Relaxed structures from a DFT study of these cases:
- an O vacancy with added 2 H near the interface of amorphous Al2O3 on β-Ga2O3(-201)
- an O vacancy near the interface of amorphous Al2O3 on β-Ga2O3(-201)

They can include metastable forms and reference structures, such as a clean host or a free molecule. Learned potentials proposed many of the starting structures, and made any amorphous part.

A periodic cell (Al48Ga60H2O161, charge +2), relaxed in r2SCAN:
271
Lattice="10.5862 0 0 0.3246 10.5813 0 0 0 25.3893" pbc="T T T"
Al 0.432 9.91 0.045
Ga 5.945 8.692 0.138
Ga 7.743 0.187 0.335
Ga 3.647 6.665 0.256
Ga 9.914 2.249 0.355
Ga 1.674 4.252 0.485
O 5.426 6.955 0.775
O 8.413 3.198 0.947
O 3.346 4.883 0.867
O 7.603 9.097 0.984
O 9.517 0.504 1.109
O 0.933 2.707 1.131
O 0.393 5.539 1.101
O 4.747 9.977 1.094
O 6.566 1.44 1.224
O 6.069 4.114 1.244
O 8.396 6.066 1.167
O 3.84 1.937 1.25
O 2.584 7.741 1.276
O 10.461 8.527 1.314
O 1.798 10.461 1.315
Ga 6.388 5.922 2.07
Ga 2.068 1.625 2.25
Ga 4.29 3.803 2.159
Ga 8.668 8.132 2.209
Ga 3.194 9.309 2.184
Ga 1.038 7.253 2.275
Ga 5.029 0.807 2.44
Ga 7.219 2.898 2.5
Ga 9.362 5.161 2.591
Ga 10.825 10.169 2.634
O 7.109 7.394 3.13
O 2.717 3.243 3.176
O 4.906 5.352 3.195
O 3.288 0.401 3.306
O 5.479 2.537 3.348
O 7.686 4.619 3.333
O 9.878 6.836 3.302
O 2.045 6.067 3.427
O 4.28 8.206 3.404
O 1.472 8.88 3.411
O 9.236 9.526 3.436
O 0.596 1.13 3.471
O 8.335 1.795 3.528
O 10.471 3.954 3.461
O 6.45 10.266 3.487
Ga 3.747 6.539 4.008
Ga 5.969 8.558 4.038
Ga 1.608 4.398 4.07
Ga 7.765 0.157 4.168
Ga 9.989 2.31 4.166
Ga 3.182 0.538 5.183
Ga 5.359 2.665 5.226
Ga 7.548 4.782 5.221
Ga 9.747 6.931 5.206
Ga 1.37 8.989 5.268
O 4.894 0.963 5.702
O 7.078 3.084 5.715
O 9.271 5.218 5.675
O 0.86 7.302 5.738
O 3.068 9.438 5.741
O 4.203 3.869 5.934
O 1.46 4.505 5.92
O 6.398 5.988 5.925
O 3.647 6.63 5.888
O 8.579 8.106 5.943
O 5.85 8.729 5.903
O 7.675 0.299 5.995
O 2.042 1.74 5.953
O 9.857 2.424 5.991
O 10.772 10.202 5.969
Ga 0.493 1.158 6.996
Ga 8.09 2.053 7.03
Ga 2.663 3.273 6.979
Ga 10.278 4.166 6.997
Ga 4.843 5.401 6.951
Ga 1.891 6.258 6.981
Ga 7.035 7.514 6.973
Ga 4.085 8.374 6.969
Ga 9.219 9.625 7.004
Ga 6.243 10.506 6.993
O 9.308 0.802 8.004
O 6.529 1.474 7.997
O 0.906 2.919 7.992
O 8.713 3.606 7.992
O 3.089 5.033 7.984
O 0.328 5.689 7.986
O 5.275 7.138 7.976
O 2.518 7.801 7.967
O 7.451 9.256 7.992
O 4.703 9.913 7.978
O 1.538 0.076 8.202
O 3.717 2.202 8.19
O 5.89 4.332 8.19
O 8.085 6.436 8.19
O 10.266 8.538 8.203
Ga 3.228 0.526 8.771
Ga 5.388 2.668 8.798
Ga 7.564 4.785 8.811
Ga 9.767 6.871 8.804
Ga 1.371 8.981 8.783
Ga 9.2 0.91 9.873
Ga 0.793 3.043 9.863
Ga 2.982 5.15 9.865
Ga 5.175 7.253 9.853
Ga 7.35 9.365 9.865
O 0.315 1.352 10.403
O 2.498 3.462 10.398
O 4.679 5.58 10.423
O 6.872 7.678 10.414
O 9.047 9.803 10.409
O 3.121 0.642 10.625
O 8.039 2.117 10.621
O 10.214 4.242 10.618
O 1.823 6.34 10.648
O 4.004 8.443 10.604
O 1.254 9.093 10.635
O 6.186 10.576 10.6
O 5.294 2.777 10.654
O 7.472 4.896 10.671
O 9.665 6.989 10.661
Ga 1.356 0.278 11.635
Ga 6.485 1.528 11.638
Ga 4.643 9.983 11.616
Ga 3.533 2.409 11.668
Ga 8.671 3.655 11.653
Ga 5.699 4.527 11.711
Ga 0.263 5.761 11.679
Ga 7.893 6.626 11.716
Ga 2.458 7.869 11.651
Ga 10.087 8.733 11.67
O 1.99 1.803 12.645
O 10.71 10.281 12.634
O 4.74 1.166 12.707
O 6.934 3.288 12.729
O 4.131 3.953 12.667
O 6.327 6.061 12.707
O 8.532 8.168 12.666
O 2.882 9.605 12.659
O 7.522 0.447 12.832
O 9.716 2.58 12.833
O 1.301 4.675 12.848
O 9.12 5.401 12.774
O 0.688 7.522 12.773
O 5.683 8.908 12.822
O 3.464 6.841 12.936
Ga 9.221 0.9 13.345
Ga 0.826 2.998 13.393
Ga 7.367 9.349 13.398
Ga 2.969 5.148 13.453
Ga 5.16 7.268 13.454
Al 2.805 9.715 14.427
Al 4.682 1.192 14.507
Al 6.894 3.356 14.522
Al 9.149 5.46 14.597
Al 0.574 7.613 14.583
O 4.465 10.134 14.942
O 6.311 1.738 15.008
O 8.545 3.84 15.096
O 0.199 5.947 15.117
O 2.18 8.209 15.139
O 1.308 0.218 15.154
O 9.097 0.968 15.187
O 0.751 2.901 15.226
O 5.672 4.503 15.202
O 7.277 9.468 15.245
O 3.538 2.286 15.345
O 2.89 5.032 15.264
O 8.028 6.645 15.324
O 5.344 7.354 15.303
O 10.005 8.722 15.393
Al 6.436 6.043 15.902
Al 1.876 1.695 16.001
Al 7.327 0.631 16.093
Al 4.075 3.872 16.074
Al 5.576 9.029 16.148
Al 9.661 2.696 16.215
Al 10.515 10.325 16.162
Al 1.365 5.122 16.43
Al 8.477 8.264 16.403
Al 2.365 8.276 16.932
O 5.678 0.091 17.074
O 0.13 1.34 17.13
O 8.003 2.19 17.122
O 10.482 4.148 17.193
O 8.756 10.162 17.216
O 1.529 6.753 17.346
O 6.773 8.041 17.325
O 3.966 9.02 17.253
O 2.648 4.129 17.422
O 6.913 5.213 17.39
O 2.634 1.012 17.542
O 1.059 9.404 17.46
O 5.102 3.465 17.66
O 9.307 7.163 17.724
Al 4.119 0.116 17.906
Al 6.979 3.376 18.081
Al 1.114 0.38 18.264
Al 8.179 5.927 18.345
Al 3.812 4.059 18.698
Al 0.342 7.392 18.653
Al 7.84 0.562 18.763
Al 10.225 4.094 18.92
O 8.468 4.261 19.005
Al 6.657 8.284 19.079
O 6.649 1.907 19.196
O 10.747 5.726 19.564
O 4.392 0.434 19.669
O 4.193 5.502 19.663
O 7.427 6.767 19.748
O 2.167 7.862 19.663
O 4.96 8.352 19.676
O 7.593 9.627 19.671
O 1.216 0.148 19.944
O 9.182 0.665 19.873
O 0.476 2.873 19.894
O 10.342 8.542 19.915
O 3.53 2.926 20.034
Al 3.698 7.155 20.064
Al 5.242 2.025 20.286
Al 1.971 3.045 20.831
Al 1.285 9.062 20.83
Al 9.088 9.58 20.797
Al 4.436 9.7 20.783
Al 10.574 1.25 20.86
O 5.871 3.672 21.028
Al 5.022 5.2 21.303
Al 0.431 5.799 21.294
Al 8.133 6.453 21.324
O 1.749 4.639 21.698
O 4.338 6.845 21.741
O 9.331 5.195 21.842
O 2.96 9.403 21.786
O 8.662 7.996 21.911
O 10.662 10.194 21.884
O 5.418 1.448 22.007
O 1.579 1.812 21.976
O 0.951 7.306 22.016
O 5.605 9.3 22.049
O 6.602 6.008 22.226
O 9.488 2.142 22.271
O 8.184 10.498 22.294
Al 6.205 0.044 22.731
Al 5.642 3.079 22.8
O 4.347 4.41 22.81
Al 8.995 3.702 22.901
Al 5.483 7.707 22.871
H 6.831 5.372 22.951
Al 9.356 0.504 23.129
Al 2.689 4.723 23.226
O 7.272 3.727 23.562
Al 3.096 9.44 23.577
Al 1.742 1.722 23.7
Al 0.994 7.363 23.747
Al 8.64 8.246 23.665
O 6.919 7.918 23.988
O 3.067 0.554 24.126
O 2.091 3.389 24.207
O 2.235 6.138 24.219
O 9.874 6.997 24.239
O 4.272 8.194 24.181
O 1.522 8.96 24.271
O 0.194 1.053 24.359
O 9.858 4.107 24.409
O 9.451 9.679 24.36
H 8.134 1.393 24.532
O 5.346 2.449 24.46
O 6.217 10.487 24.487
Al 4.521 0.997 25.182
Al 6.794 3.074 25.32
Al 9.608 5.62 25.314

A periodic cell (Al48Ga60H2O161, charge +2), relaxed in r2SCAN:
271
Lattice="10.5862 0 0 0.3246 10.5813 0 0 0 25.3893" pbc="T T T"
Al 0.47 9.912 0.013
Ga 7.82 0.072 0.086
Ga 5.949 8.653 0.112
Ga 3.657 6.668 0.22
Ga 9.903 2.242 0.293
Ga 1.677 4.259 0.43
O 5.432 6.932 0.797
O 8.315 3.088 0.888
O 3.347 4.879 0.863
O 7.607 9.097 0.983
O 9.522 0.485 1.051
O 0.91 2.72 1.1
O 0.399 5.539 1.1
O 4.739 9.965 1.111
O 8.394 6.002 1.151
O 3.858 1.921 1.257
O 6.063 4.097 1.257
O 2.587 7.721 1.271
O 10.461 8.527 1.306
O 1.805 10.463 1.302
O 6.644 1.128 1.44
H 6.911 0.385 2.021
Ga 6.376 5.924 2.099
Ga 2.012 1.632 2.234
Ga 4.263 3.805 2.155
Ga 8.668 8.146 2.208
Ga 3.177 9.285 2.168
Ga 1.035 7.24 2.255
Ga 4.884 0.792 2.525
Ga 7.204 2.896 2.492
Ga 9.361 5.176 2.601
Ga 10.803 10.166 2.598
O 7.114 7.394 3.134
O 2.694 3.229 3.165
O 4.894 5.338 3.208
O 3.213 0.393 3.338
O 5.46 2.526 3.341
O 7.677 4.611 3.328
O 9.863 6.851 3.299
O 0.555 1.132 3.445
O 2.033 6.062 3.427
O 4.275 8.202 3.409
O 1.455 8.88 3.397
O 9.216 9.546 3.426
O 8.31 1.793 3.542
O 10.456 3.95 3.453
O 6.441 10.265 3.516
Ga 3.732 6.537 4.01
Ga 1.595 4.393 4.066
Ga 5.964 8.542 4.053
Ga 7.77 0.153 4.23
Ga 9.966 2.312 4.169
Ga 3.155 0.536 5.223
Ga 5.345 2.669 5.23
Ga 7.535 4.782 5.225
Ga 9.731 6.939 5.211
Ga 1.348 8.996 5.254
O 4.881 0.961 5.694
O 7.064 3.083 5.714
O 9.26 5.221 5.662
O 0.848 7.308 5.731
O 3.047 9.43 5.744
O 4.186 3.871 5.928
O 1.446 4.506 5.915
O 6.386 5.994 5.918
O 3.635 6.63 5.889
O 8.564 8.12 5.94
O 5.838 8.731 5.911
O 7.662 0.305 6.031
O 2.015 1.751 5.954
O 9.84 2.428 5.993
O 10.751 10.208 5.965
Ga 0.474 1.163 7.007
Ga 8.076 2.062 7.05
Ga 2.646 3.281 6.985
Ga 10.266 4.171 6.997
Ga 4.83 5.404 6.952
Ga 1.878 6.263 6.979
Ga 7.024 7.518 6.981
Ga 4.07 8.372 6.975
Ga 9.212 9.626 7.028
Ga 6.226 10.51 7.013
O 9.3 0.809 8.013
O 6.51 1.483 8.001
O 0.892 2.925 7.994
O 8.699 3.617 7.988
O 3.077 5.035 7.981
O 0.315 5.694 7.977
O 5.266 7.139 7.977
O 2.507 7.798 7.969
O 7.44 9.258 8.002
O 4.683 9.919 7.974
O 1.529 0.074 8.195
O 3.707 2.201 8.179
O 5.881 4.334 8.182
O 8.081 6.437 8.182
O 10.264 8.534 8.202
Ga 3.214 0.531 8.78
Ga 5.371 2.677 8.805
Ga 7.551 4.793 8.816
Ga 9.76 6.871 8.811
Ga 1.367 8.981 8.79
Ga 9.199 0.915 9.888
Ga 0.789 3.049 9.87
Ga 2.977 5.155 9.868
Ga 5.171 7.256 9.86
Ga 7.348 9.368 9.879
O 0.32 1.353 10.397
O 2.5 3.463 10.389
O 4.679 5.579 10.415
O 6.873 7.676 10.408
O 9.05 9.802 10.404
O 5.857 0.003 10.598
O 3.119 0.647 10.626
O 8.033 2.126 10.617
O 10.209 4.251 10.612
O 1.819 6.348 10.641
O 4.001 8.45 10.599
O 1.254 9.098 10.636
O 5.29 2.782 10.655
O 7.467 4.901 10.669
O 9.664 6.994 10.661
Ga 1.356 0.283 11.641
Ga 6.482 1.535 11.643
Ga 4.642 9.988 11.621
Ga 3.532 2.415 11.673
Ga 8.668 3.663 11.656
Ga 5.697 4.533 11.717
Ga 0.261 5.767 11.682
Ga 7.891 6.632 11.722
Ga 2.457 7.873 11.655
Ga 10.089 8.737 11.676
O 1.989 1.811 12.639
O 10.709 10.289 12.627
O 4.741 1.171 12.707
O 6.934 3.296 12.729
O 4.129 3.96 12.663
O 6.324 6.069 12.7
O 8.53 8.176 12.659
O 2.886 9.61 12.659
O 7.527 0.448 12.821
O 9.721 2.582 12.82
O 1.307 4.676 12.836
O 9.122 5.407 12.769
O 0.693 7.528 12.773
O 5.686 8.908 12.814
O 3.468 6.841 12.929
Ga 9.221 0.906 13.346
Ga 0.826 3.004 13.391
Ga 7.367 9.355 13.402
Ga 2.969 5.152 13.457
Ga 5.16 7.273 13.462
Al 2.817 9.719 14.43
Al 4.691 1.199 14.512
Al 6.899 3.369 14.529
Al 9.157 5.47 14.597
Al 0.589 7.618 14.59
O 4.476 10.14 14.939
O 6.321 1.745 14.998
O 1.319 0.227 15.14
O 8.559 3.846 15.083
O 0.211 5.95 15.107
O 2.198 8.212 15.14
O 9.106 0.972 15.183
O 0.758 2.902 15.218
O 5.678 4.518 15.2
O 7.283 9.477 15.242
O 3.548 2.297 15.343
O 2.896 5.031 15.264
O 8.032 6.658 15.305
O 5.346 7.362 15.303
O 10.014 8.733 15.379
Al 6.449 6.058 15.912
Al 1.887 1.7 15.994
Al 7.335 0.643 16.095
Al 4.088 3.88 16.085
Al 9.667 2.7 16.208
Al 5.588 9.036 16.154
Al 10.526 10.328 16.157
Al 1.383 5.127 16.433
Al 8.489 8.269 16.4
Al 2.388 8.278 16.94
O 5.69 0.104 17.069
O 0.142 1.345 17.12
O 8.006 2.197 17.101
O 10.5 4.149 17.18
O 8.761 10.162 17.212
O 1.546 6.755 17.331
O 6.775 8.04 17.313
O 3.987 9.029 17.263
O 2.678 4.148 17.433
O 6.955 5.206 17.373
O 1.077 9.413 17.439
O 2.65 1.018 17.533
O 5.124 3.473 17.657
O 9.341 7.156 17.68
Al 4.136 0.127 17.912
Al 6.996 3.373 18.082
Al 1.131 0.383 18.248
Al 8.236 5.907 18.326
Al 0.356 7.381 18.64
Al 3.847 4.072 18.714
Al 7.825 0.535 18.77
Al 10.244 4.076 18.907
O 8.491 4.231 18.989
Al 6.658 8.236 19.08
O 6.652 1.894 19.192
O 10.755 5.713 19.54
O 2.165 7.859 19.635
O 4.408 0.409 19.678
O 4.234 5.499 19.684
O 7.506 6.766 19.691
O 4.967 8.286 19.721
O 7.579 9.602 19.666
O 1.222 0.14 19.924
O 9.176 0.644 19.867
O 0.491 2.851 19.87
O 10.351 8.537 19.888
O 3.539 2.909 20.02
Al 3.662 7.114 20.114
Al 5.249 2.026 20.299
Al 10.583 1.237 20.827
Al 1.981 3.041 20.813
Al 1.289 9.055 20.807
Al 9.088 9.54 20.776
Al 4.438 9.662 20.777
O 5.876 3.664 21.031
Al 0.397 5.803 21.276
Al 8.024 6.431 21.343
Al 5.079 5.239 21.358
O 1.725 4.632 21.679
O 9.311 5.2 21.829
O 4.123 6.8 21.824
O 2.95 9.403 21.772
O 8.681 7.968 21.879
O 10.671 10.181 21.862
O 5.426 1.441 22.03
O 1.597 1.798 21.951
O 0.946 7.302 21.997
O 6.461 6.192 22.078
O 5.566 9.273 22.084
O 9.507 2.144 22.247
O 8.184 10.478 22.282
Al 6.201 0.011 22.711
Al 5.683 3.082 22.792
O 4.366 4.363 22.837
Al 5.517 7.596 22.811
Al 8.999 3.715 22.857
Al 9.371 0.502 23.075
Al 2.709 4.736 23.176
O 7.311 3.703 23.511
Al 8.652 8.19 23.617
Al 3.143 9.411 23.552
Al 1.771 1.71 23.667
Al 1.014 7.355 23.721
O 6.943 7.926 23.994
O 3.104 0.542 24.114
O 2.101 3.387 24.174
O 2.22 6.11 24.227
O 9.899 6.979 24.228
O 4.304 8.155 24.202
O 0.218 1.031 24.325
O 1.557 8.945 24.261
O 9.47 9.637 24.32
O 9.837 4.07 24.426
H 8.171 1.348 24.454
O 5.456 2.432 24.534
O 6.258 10.482 24.494
Al 4.541 0.982 25.182
Al 6.837 3.335 25.204
Al 9.627 5.615 25.301

A periodic cell (Al48Ga60H2O161, charge +4), relaxed in r2SCAN:
271
Lattice="10.5862 0 0 0.3246 10.5813 0 0 0 25.3893" pbc="T T T"
Al 6.766 2.984 0.04
Al 0.426 9.92 0.043
Ga 5.939 8.678 0.135
Ga 3.646 6.685 0.242
Ga 7.734 0.169 0.334
Ga 9.906 2.253 0.373
Ga 1.672 4.266 0.472
O 5.421 6.955 0.794
O 3.343 4.897 0.853
O 8.406 3.207 0.961
O 7.588 9.096 1.004
O 9.5 0.511 1.1
O 0.931 2.717 1.121
O 0.382 5.541 1.103
O 4.74 9.985 1.089
O 6.568 1.445 1.227
O 3.844 1.945 1.241
O 8.387 6.074 1.173
O 6.058 4.106 1.267
O 2.578 7.752 1.268
O 10.455 8.539 1.308
O 1.788 10.474 1.306
Ga 6.384 5.933 2.081
Ga 2.063 1.634 2.244
Ga 4.278 3.822 2.159
Ga 8.662 8.133 2.217
Ga 3.187 9.315 2.177
Ga 1.035 7.261 2.267
Ga 5.018 0.814 2.446
Ga 7.219 2.919 2.554
Ga 9.366 5.168 2.587
Ga 10.82 10.172 2.631
O 7.108 7.397 3.149
O 2.714 3.25 3.171
O 4.901 5.357 3.205
O 3.28 0.41 3.302
O 7.689 4.634 3.345
O 9.878 6.844 3.301
O 5.477 2.536 3.358
O 2.039 6.078 3.427
O 4.271 8.22 3.408
O 1.47 8.887 3.406
O 9.236 9.53 3.441
O 0.594 1.135 3.467
O 8.337 1.798 3.54
O 10.467 3.96 3.466
O 6.443 10.278 3.492
Ga 3.74 6.551 4.003
Ga 5.963 8.567 4.035
Ga 1.604 4.408 4.064
Ga 7.761 0.159 4.167
Ga 9.993 2.315 4.168
Ga 3.18 0.541 5.176
Ga 5.358 2.667 5.231
Ga 7.551 4.79 5.231
Ga 9.749 6.936 5.199
Ga 1.37 8.994 5.258
O 4.886 0.969 5.715
O 7.075 3.092 5.725
O 9.272 5.228 5.688
O 0.857 7.313 5.748
O 3.062 9.448 5.751
O 4.204 3.872 5.941
O 1.46 4.511 5.92
O 6.398 5.992 5.935
O 3.645 6.638 5.89
O 8.582 8.108 5.949
O 5.847 8.736 5.906
O 7.673 0.303 5.997
O 2.042 1.743 5.955
O 9.857 2.429 5.995
O 10.774 10.205 5.972
Ga 4.84 5.408 6.945
Ga 0.492 1.164 6.989
Ga 8.092 2.055 7.026
Ga 2.661 3.279 6.97
Ga 10.28 4.171 6.993
Ga 1.893 6.262 6.974
Ga 7.035 7.52 6.967
Ga 4.086 8.376 6.961
Ga 9.219 9.63 6.995
Ga 6.243 10.506 6.988
O 9.308 0.805 8.005
O 6.53 1.475 8.005
O 0.907 2.924 7.992
O 8.715 3.607 8.002
O 3.089 5.039 7.984
O 0.332 5.691 7.996
O 5.274 7.142 7.977
O 2.52 7.803 7.978
O 7.451 9.258 7.993
O 4.704 9.914 7.99
O 1.529 0.089 8.216
O 3.71 2.214 8.2
O 5.883 4.344 8.204
O 8.078 6.447 8.204
O 10.258 8.551 8.218
Ga 3.227 0.532 8.764
Ga 5.387 2.672 8.794
Ga 7.564 4.789 8.809
Ga 9.767 6.875 8.8
Ga 1.37 8.986 8.778
Ga 5.184 7.247 9.845
Ga 9.206 0.908 9.865
Ga 0.799 3.04 9.854
Ga 2.988 5.146 9.856
Ga 7.359 9.357 9.857
O 0.321 1.35 10.408
O 2.503 3.46 10.405
O 4.685 5.577 10.43
O 6.877 7.675 10.424
O 9.055 9.8 10.417
O 3.128 0.64 10.624
O 8.048 2.11 10.629
O 10.223 4.235 10.626
O 4.017 8.434 10.613
O 1.262 9.091 10.636
O 6.197 10.566 10.609
O 5.301 2.772 10.655
O 7.477 4.893 10.674
O 1.831 6.333 10.653
O 9.67 6.987 10.663
Ga 1.367 0.271 11.629
Ga 6.491 1.526 11.639
Ga 4.646 9.984 11.614
Ga 3.543 2.403 11.663
Ga 8.675 3.652 11.656
Ga 5.708 4.518 11.709
Ga 0.265 5.76 11.679
Ga 7.903 6.617 11.712
Ga 2.463 7.865 11.651
Ga 10.098 8.726 11.669
O 10.72 10.277 12.639
O 4.746 1.161 12.706
O 1.999 1.795 12.651
O 6.94 3.288 12.734
O 4.141 3.945 12.672
O 6.334 6.056 12.714
O 8.537 8.162 12.672
O 2.893 9.603 12.657
O 7.524 0.445 12.839
O 9.719 2.579 12.839
O 9.125 5.397 12.776
O 0.695 7.519 12.771
O 5.676 8.914 12.841
O 1.301 4.674 12.853
O 3.466 6.838 12.939
Ga 9.225 0.898 13.341
Ga 0.831 2.994 13.388
Ga 2.974 5.143 13.447
Ga 7.371 9.346 13.399
Ga 5.162 7.261 13.457
Al 2.821 9.705 14.421
Al 4.695 1.196 14.502
Al 6.902 3.359 14.527
Al 9.16 5.451 14.599
Al 0.586 7.608 14.58
O 4.481 10.134 14.95
O 6.32 1.738 15.008
O 8.554 3.835 15.108
O 0.211 5.942 15.115
O 2.194 8.204 15.136
O 1.323 0.208 15.158
O 9.104 0.961 15.187
O 0.76 2.885 15.221
O 5.678 4.502 15.22
O 7.285 9.466 15.246
O 3.551 2.283 15.348
O 2.894 5.02 15.258
O 8.037 6.643 15.327
O 5.35 7.353 15.304
O 10.017 8.719 15.389
Al 6.442 6.051 15.917
Al 1.892 1.693 15.997
Al 7.345 0.631 16.075
Al 4.083 3.871 16.077
Al 9.673 2.687 16.215
Al 5.597 9.02 16.152
Al 10.52 10.318 16.162
Al 1.384 5.118 16.427
Al 8.488 8.266 16.407
Al 2.385 8.267 16.925
O 5.704 0.093 17.089
O 0.135 1.328 17.128
O 8.005 2.166 17.131
O 10.511 4.137 17.188
O 3.982 9.02 17.248
O 8.767 10.143 17.212
O 1.549 6.745 17.336
O 6.775 8.033 17.324
O 2.694 4.14 17.422
O 6.938 5.213 17.392
O 2.647 1.008 17.536
O 1.069 9.394 17.466
O 5.141 3.451 17.688
O 9.331 7.169 17.709
Al 4.131 0.11 17.905
Al 7.01 3.38 18.085
Al 1.132 0.382 18.253
Al 8.21 5.928 18.357
Al 0.371 7.392 18.643
Al 7.805 0.515 18.727
Al 3.84 4.071 18.722
Al 10.238 4.092 18.913
O 8.482 4.241 18.989
Al 6.634 8.252 19.086
O 6.655 1.889 19.212
O 10.735 5.738 19.545
O 4.388 0.41 19.664
O 4.218 5.506 19.677
O 7.462 6.775 19.732
O 2.116 7.854 19.656
O 4.934 8.313 19.69
O 7.568 9.613 19.668
O 1.167 0.151 19.938
O 9.157 0.661 19.868
O 0.467 2.867 19.89
O 10.304 8.571 19.904
O 3.507 2.91 20.022
Al 3.648 7.131 20.099
Al 5.204 2.008 20.287
Al 1.958 3.065 20.834
Al 9.025 9.565 20.846
Al 4.441 9.673 20.793
Al 10.578 1.264 20.878
Al 1.272 9.068 20.862
O 5.832 3.642 21.039
Al 0.387 5.835 21.279
Al 5.053 5.242 21.35
Al 8.011 6.469 21.379
O 1.694 4.66 21.687
O 9.296 5.231 21.823
O 4.178 6.826 21.789
O 2.941 9.419 21.774
O 8.642 8.012 21.921
O 10.629 10.207 21.882
O 5.353 1.404 22.003
O 1.557 1.82 21.971
O 0.907 7.355 21.993
O 5.593 9.253 22.061
O 9.467 2.157 22.239
O 6.486 6.098 22.19
O 8.155 10.539 22.272
Al 6.174 0.011 22.737
Al 5.526 3.036 22.774
Al 9.066 3.741 22.85
O 4.299 4.375 22.8
Al 5.499 7.609 22.851
Al 9.331 0.522 23.134
Al 2.654 4.751 23.206
H 6.995 4.781 23.319
O 7.253 3.834 23.497
Al 3.108 9.426 23.574
Al 1.734 1.726 23.702
Al 0.979 7.383 23.737
Al 8.624 8.239 23.689
O 6.918 7.926 24.009
O 3.065 0.555 24.116
O 2.066 3.403 24.189
O 2.193 6.147 24.211
O 9.868 7.011 24.239
O 4.273 8.167 24.188
O 0.169 1.072 24.346
O 1.511 8.979 24.254
O 5.386 2.433 24.446
O 9.826 4.13 24.393
O 9.412 9.704 24.359
H 8.092 1.456 24.521
O 6.221 10.487 24.495
Al 4.509 0.975 25.189
Al 9.6 5.637 25.318
